Simulation summary

α-cristobalite SiO2(101) with 4.9 single silanols per nm², reaction O-Mg(C5H5)* + NH3 → O-Mg(NH2)* + CpH (co-reactant's ligand exchange; following O-H* + MgCp2 → O-Mg(C5H5)* + CpH; the grafted Mg is bonded to one O and one OH of the surface), 1.63 nm² cell by r²SCAN+rVV10 (remark: this method missed its lab check on barriers) => activation energy from the adsorbed state 1.42 eV, transition state energy with respect to the isolated reactants 0.29 eV
hafnium orthosilicate in I4₁/amd, hafnium-site magnesium (Mg_{Hf}) by r²SCAN with HSE06 band edges + a polaron self-interaction correction (remark: a charge may not be stable; such peaks were too low in GaN) => peak emission energy E_em for electron capture at charge -1 (if radiative) 4.45 eV
HfAl₂O₅ in non-crystalline form, reaction Al-O + H2O → Al-OH + H-O of one molecule with one Al-O bond, at one typical 1.77 Å bond of the attacked AlO4 unit, leaving O shared by 2 Al and 1 Hf, its other bonds at 113° and 142° to this one by transition-state theory on r²SCAN+rVV10 (remark: not checked against measurements; a learned potential made the glass; other bonds change too; may be several orders of magnitude too high; the search is unsure in glasses with a metal; rough, as the saddle's unstable mode wasn't resolved; the attacked bond doesn't fully break; a higher saddle may lie on the way; no tunnelling or back reaction) => log₁₀ k_eff (effective rate per bond in s⁻¹, equilibrium with 1 bar gas, 25 °C) -15.6
clean (111) surface of copper, reaction Hf(NMe2)4 → Hf(NMe2)3* + NMe2* (Hf(NMe2)4 = tetrakis(dimethylamido)hafnium) at a full inhibitor layer of butanethiol (bound by BuSH → C4H9S* + ½ H2; 6.1 per nm²), in-plane cell area 1.48 nm² by rev-vdW-DF2//r²SCAN+rVV10 (remark: not checked against measurements; a surface atom is drawn up, over an unknown barrier; from a constrained structure, not a true saddle; its electronic state is in doubt) => TS energy relative to separated reactants 3.36 eV, activation barrier from the adsorbed state 3.81 eV
tetragonal (P42/nmc) HfO2 with Si on 6.25% of the cation sites, clamped to the polar phase's (001) plane at +3% biaxial strain, in its own lowest orientation, one quasi-random Hf30Si2O64 cell by LDA (remark: not checked against measurements; the tetragonal cell is distorted, and is tetragonal only on average) => direction-averaged optical permittivity 4.91
[Cd(NO₃)₂(H₂O)₄] in water, pentagonal bipyramidal, singlet, ligand bound by 3 O; ligand, in any protonation state: nitrate by B3LYP-D4/C-PCM with no outer waters => largest harmonic vibrational wave number ν̃ 3828 cm-1
rocksalt-structured MgO/BeO superlattice with (001) interfaces, 2 and 1 cation planes in turn, stress-free, space group Cmc21, pseudocubic axes a ≤ b by LDA (remark: the same calculation in PBEsol on the r2SCAN+rVV10 structure missed its lab check; the rock-salt cell is probably only metastable; functionals give different forms of the rock-salt cell; functionals give different space groups) => high-frequency dielectric constant along a 3.15, ε_∞ along b 3.15, optical permittivity ε_∞ along c 3.22
amorphous Al2O3 with 7.2 OH per nm², reaction Mo(CO)6 → Mo(CO)5* + CO at a full inhibitor layer of butylphosphonic acid (bound by BuPO3H2 + OH* → PC4H10O3* + H2O; 5.4 per nm²), 1.11 nm² cell by HSE06-D3(BJ)//r²SCAN+rVV10 (remark: not checked against measurements; a structure isn't fully relaxed; from a constrained structure, not a true saddle; one patch of a glass that a learned potential made; the reference layer relaxed to a lower form; the slab has a lower form) => TS energy relative to separated reactants 12.25 eV, activation barrier from the adsorbed state 12.74 eV
Cl⁻ production by DEA to gas-phase GaCl₂(AsH₃) with GaCl(AsH₃) as the neutral fragment by r²SCAN-D4//ωB97X-D3(BJ) (remark: not checked against measurements) => thermochemical threshold at 0 K -1.06 eV
F_O in a-In₂O₃, defect charge +1, fluoride anion with In–F bonds of 2.23 Å, 2.28 Å and 2.30 Å by r2SCAN (remark: a learned potential made the glass) => maximum harmonic wavenumber ν̃_max of the defect atoms, host held fixed 351 cm-1, net Bader charge of that fluorine atom -0.81 e
reaction Mo(N(CH3)2)4(g) + 0.3429 CH3CH2I(g) + 4/5 H2(g) → Mo(s) + 24/7 HN(CH3)2(g) + 0.3429 CH2CHI(g) + 2/7 C2H6(g) + 4/7 HCN(g) by ωB97M-V with measured sublimation enthalpies (remark: this method missed its lab check) => reaction enthalpy at 298 K -1.21 eV
B1-phase GaN with Y occupying 41.7% of cation sites, zero external stress, random alloy modelled by one Ga₂₈Y₂₀N₄₈ SQS by r²SCAN+rVV10 => mean net Bader charge of Ga 1.58 e, mean net Bader charge of Y 2.01 e, mean net Bader charge of N -1.76 e
Al(C₂H₅)Cl₂ adsorbed on the Al-terminated θ-CuAl₂(001) surface by optB88-vdW//rev-vdW-DF2 (remark: the same calculation in rev-vdW-DF2 missed its lab check on binding energies) => ΔG_ads (harmonic approximation, 200 °C, 10 Pa) -0.43 eV, ΔG_ads (harmonic approximation, 300 °C, 10 Pa) -0.16 eV, ΔG_ads (harmonic approximation, 400 °C, 10 Pa) 0.11 eV
Sn-doped polar orthorhombic (Pca2_1) ZrO₂ with Sn on 6.25% of the cation sites and uncompensated vacancies on 3.12% of the O sites, zero external stress, random alloy modelled by one Zr₃₀Sn₂O₆₂ SQS by r2SCAN (remark: not checked against measurements) => lattice parameter a 5.309 Å, lattice constant b 5.059 Å, c-axis lattice parameter 5.115 Å
gaseous MoMe2, name: dimethylmolybdenum by ωB97M-V//ωB97X-D3(BJ) => spin multiplicity of the ground state 5
loss of one F atom from adsorbed WOF to the surface, forming WO* and F*, on Si-terminated WSi₂(112) in the tetragonal phase by RPBE//rev-vdW-DF2 (remark: this method puts whole depositions too far uphill) => reaction energy relative to isolated adsorbed species, without coadsorbate interactions -0.55 eV
amorphous InGaZnO4 of low density (5.53 g/cm³), O atom (bonded to 1 Ga and 2 Zn; to 1 Ga and 3 Zn without the defect; 3.57 Å from the defect) at an O vacancy (charge 0; the missing O was bonded to 1 Ga and 3 Zn; nearest metals Zn at 1.7 Å, Ga at 1.8 Å, Zn at 2.2 Å, Zn at 3.3 Å and Zn at 3.5 Å) by r2SCAN (remark: not checked against measurements; a learned potential made the glass; with the core hole its sign may differ) => ΔE_B(O 1s, initial state) with respect to the pristine-film O average -0.83 eV, change in the atom's initial-state O 1s binding energy on introducing the defect -0.36 eV
the gas-phase dissociative ionization e⁻ + GeMeBr3 → GeBr3⁺ + CH3 + 2 e⁻ by PBE0-D3(BJ)//ωB97X-D3(BJ) (remark: not checked against measurements) => thermochemical threshold at 0 K 11.21 eV
amorphous In-Ga-Zn-O (In:Ga:Zn = 4:2:3), Zn atom (bonded to 5 O; 3.22 Å from the defect) at interstitial H (charge -1; as H on metal; nearest metals In at 1.9 Å, In at 1.9 Å, Ga at 2.8 Å, Ga at 2.9 Å and In at 3.2 Å) by HSE06 on r²SCAN geometries (remark: such values missed their lab check; a learned potential made the glass; usually not the lowest form at this charge) => ⁶⁷Zn C_Q 14.7 MHz
reaction of surface-bound Mo(NH)F with one hydrogen adatom that leaves Mo(NH) and HF adsorbed on the Mo/N-terminated (001) face of beta-phase Mo₂N by r²SCAN+rVV10//rev-vdW-DF2 (remark: this method puts whole depositions too far uphill; the program warned about an electronic state) => reaction energy relative to isolated adsorbed species, without coadsorbate interactions 2.68 eV
Dy2O3 in Ia-3, Si on O's site by r²SCAN with HSE06 band edges (remark: an unsure finite-size correction; the host's gap may be too narrow; the carriers probably lie mostly on the host's atoms; 4f levels left out) => charge-state transition level (+4/+3) referenced to the VBM 3.27 eV, charge-state transition level (+4/+3) under the CBM 2.19 eV
HfO₂, polar orthorhombic phase (Pca21), -2% biaxial strain in the (111) plane of the film by r²SCAN+rVV10 (remark: not checked against measurements) => lattice parameter a 5.183 Å, lattice constant b 4.982 Å, c-axis lattice parameter 5.011 Å
aqueous-phase scission of the silicon–nitrogen bond in Si(CH₃)(OH)₂-NHSiH₃ (a molecular model for SiCN) by the HF₂⁻ ion, 1 M etchant, 3 more waters treated explicitly, associative channel by LC-ωPBE-D3(BJ)/SMD//B3LYP-D4 (remark: this method missed its lab check; in ωB97M-V/SMD it lies below a neighboring minimum, so is no barrier from that side) => Gibbs energy of the Si–N cleavage transition state (TS2) at 25 °C measured from the reactants at infinite separation 19.6 kJ mol⁻¹
gas-phase reaction ZnMe2 + H2S → ZnMe(SH) + CH4 by PBE0-D3(BJ) => imaginary frequency of the transition state (absolute value) 1158 cm-1, S···H separation in the TS structure for the bond undergoing scission 1.629 Å, Zn···C separation in the TS structure for the bond undergoing scission 2.098 Å, forming C-H bond length in the transition state 1.531 Å, forming Zn-S bond length in the transition state 2.515 Å